DFT results

bare tetragonal SrTiO3(001), SrO-ended, ordered monolayer of the sulfonic acid C12H26O3S (R-SO3H → RSO3* + H*, R = dodecyl, H* on a surface anion), areal density 4.95 nm⁻², 3-molecule supercell / BEEF-vdW on rev-vdW-DF2 geometries (remark: not checked against measurements) / energy change per molecule on reaction of the gas with the uncoated surface (negative if energy is released) -2.95 eV
bare Rh(111) substrate, ordered monolayer of the phosphonic acid C4H11O3P (R-PO(OH)2 → RPO3* + H2, R = butyl), areal density 3.22 nm⁻², 1-molecule supercell / optB88-vdW on rev-vdW-DF2 geometries (remark: not checked against measurements) / energy change per molecule on reaction of the gas with the uncoated surface (negative if energy is released) -1.37 eV